Simulation summary

## Sn3MgO4 (tin magnesium oxide), freestanding sheet, strained +1.5% along both in-plane axes
TPSS results
remark: doubtful
E_vac − E_VBM: 4.66 eV

## MoWS2Te2, sheet
PBE results
remark: doubtful
E_vac − E_VBM: 4.36 eV

## MoSe2 (molybdenum selenide), freestanding sheet
LDA results
E_vac − E_VBM: 5.56 eV

## GeS, sheet, +1.2% uniaxial strain in its plane, at right angles to a shortest lattice vector
LDA results
E_vac − E_VBM: 4.79 eV

## SnPt2SSe5, freestanding sheet, +1% in-plane uniaxial strain perpendicular to the shortest lattice vector, other dimensions fixed
PBE results
remark: doubtful
E_vac − E_VBM: 5.58 eV

## LaYGeI2, sheet
MS2 results
remark: doubtful
E_vac − E_VBM: 4.61 eV

## InGaTe2 (indium gallium telluride), freestanding sheet
PBE results
E_vac − E_VBM: 5.37 eV

## Ga3Te2Se, sheet, +4.5% biaxial strain in its plane
PBE results
remark: doubtful
E_vac − E_VBM: 5.27 eV

## GeCrTe3, freestanding sheet
HSE06 results
E_vac − E_VBM: 5.20 eV

## Al5Ga3Te4Se4, freestanding sheet, strained -0.8% along both in-plane axes
PBEsol results
remark: doubtful
E_vac − E_VBM: 5.03 eV

## CdMnCl4 (cadmium manganese chloride), freestanding sheet, strained +3.6% along both in-plane axes
HSE06 results
E_vac − E_VBM: 7.95 eV

## BiInS3 (bismuth indium sulfide), freestanding sheet, cell parameters taken from BiInSe3
PBEsol results
remark: doubtful
E_vac − E_VBM: 6.32 eV